Computed values

TiSeS (P3m1, no. 156), 3/3 superlattice by rev-vdW-DF2 -> calculated band gap 0.0 eV
gallium(II) selenide, sheet, bilayer, one layer rotated by 180°, Se at the hollow site by HSE06 -> calculated band gap 2.3 eV
TaNbMo2S8 (tantalum niobium molybdenum sulfide) (Pm, no. 6), 1/1 superlattice by GFN1-xTB (tight binding) -> calculated band gap 0.0 eV
ordered Zr0.5Ti0.5N (P-6m2, no. 187), 1/1 superlattice by GGA-PBE -> calculated band gap 0.0 eV